Simulation summary

borophosphosilicate glass with three B and two P to 14 Si (modelled as Si28B6P4O75), reaction P=O + H2O → P(OH)-OH of one molecule with one P=O bond, at one 1.45 Å bond picked as typical, with the attacked P bonded to O at 1.45, O at 1.57, O at 1.57 and O at 1.58 Å, and the double bond's O to P at 1.45 Å, the 1st of 2 such
functional: r²SCAN on r²SCAN+rVV10 geometries
remark: not checked against measurements; the glass is a bond-switching model; other bonds change too
energy of the unreacted molecule adjacent to the bond vs. the isolated molecule and guest-free glass: -0.42 eV

hydrogenated amorphous silicon carbide (SiC:H) with 42% H (modelled as Si40C44H60), reaction Si-CH3 + HF → Si-F + CH4 of one molecule with one Si-CH3 bond, at one 1.85 Å bond picked for a low transition state, with the attacked Si bonded to 4 C, and the leaving C to 3 H and 1 Si at angles of 105°, 111° and 116° to the bond
functional: PBE0-D3(BJ) on r²SCAN+rVV10 geometries
remark: not checked against measurements; the glass is a bond-switching model
energy of the unreacted molecule adjacent to the bond vs. the isolated molecule and guest-free glass: -0.37 eV

FSG dielectric (SiOF) with [F] = 7 at.% (Si<sub>36</sub>F<sub>8</sub>O<sub>68</sub>), reaction Si-F + HCl → Si-Cl + HF of one molecule with one Si-F bond, one 1.58 Å bond selected for low TS energy, d(Si–F) = 1.58 Å and d(Si–O) = 1.60, 1.61, 1.61 Å at the attacked Si, leaving F bonded to 1 Si
functional: r²SCAN+rVV10
remark: not checked against measurements; the glass is a bond-switching model
energy of the unreacted molecule adjacent to the bond vs. the isolated molecule and guest-free glass: -0.27 eV

amorphous SiBCN with 8% H (modelled as Si28B24N54C8H10), reaction B-N + NH3 → B-NH2 + H-N of one molecule with one B-N bond, at one 1.46 Å bond picked for a low transition state, with the attacked B bonded to 1 N and 2 C, and the leaving N to 1 B and 2 Si at angles of 98° and 130° to the bond
functional: r²SCAN on r²SCAN+rVV10 geometries
remark: not checked against measurements; the glass is a bond-switching model; this glass's gap and easiest reactions may be those of defects
energy of the unreacted molecule adjacent to the bond vs. the isolated molecule and guest-free glass: -1.03 eV

phosphosilicate glass with one P to eight Si (modelled as Si32P4O74), reaction P-O + HCl → P-Cl + H-O of one molecule with one P-O bond, at one 1.58 Å bond picked for a low transition state, with the attacked P bonded to 4 O, and the leaving O to 1 P and 1 Si at an angle of 137° to the bond
functional: r²SCAN on r²SCAN+rVV10 geometries
remark: not checked against measurements; the glass is a bond-switching model
energy of the unreacted molecule adjacent to the bond vs. the isolated molecule and guest-free glass: 0.02 eV

amorphous hydrogenated silicon carbonitride (a-SiCN:H) containing 39 at.% hydrogen (Si<sub>36</sub>N<sub>22</sub>C<sub>28</sub>H<sub>54</sub> model), reaction Si-N + HCl → Si-Cl + H-N of one molecule with one Si-N bond, at one 1.77 Å bond picked for a low transition state, with the attacked Si bonded to 1 H, 1 N and 2 C, and the leaving N to 1 H and 2 Si at angles of 114° and 121° to the bond
functional: r²SCAN on r²SCAN+rVV10 geometries
remark: not checked against measurements; the glass is a bond-switching model
energy of the unreacted molecule adjacent to the bond vs. the isolated molecule and guest-free glass: -0.18 eV

porous OSG (SiCOH) with CH3/Si = 2/3 (Si<sub>27</sub>C<sub>18</sub>O<sub>45</sub>H<sub>54</sub> cell), reaction Si-CH3 + H2 → Si-H + CH4 of one molecule with one Si-CH3 bond, scission of a representative 1.84 Å bond, with 3 O and 1 C around the attacked silicon and 3 H and 1 Si around the leaving carbon, whose other bonds lie 111°, 111° and 112° from it
functional: r²SCAN on r²SCAN+rVV10 geometries
remark: not checked against measurements; the glass is a bond-switching model
energy of the unreacted molecule adjacent to the bond vs. the isolated molecule and guest-free glass: 0.00 eV

Si<sub>44</sub>N<sub>62</sub>H<sub>26</sub> supercell representing amorphous SiN:H with 20 at% H, reaction Si-H + HF → Si-F + H2 of one molecule with one Si-H bond, one 1.48 Å bond selected for low TS energy, d(Si–H) = 1.48 Å and d(Si–N) = 1.69, 1.72, 1.78 Å at the attacked Si, leaving H bonded to 1 Si
functional: PBE0-D3(BJ) on r²SCAN+rVV10 geometries
remark: not checked against measurements; the glass is a bond-switching model
energy of the unreacted molecule adjacent to the bond vs. the isolated molecule and guest-free glass: -0.80 eV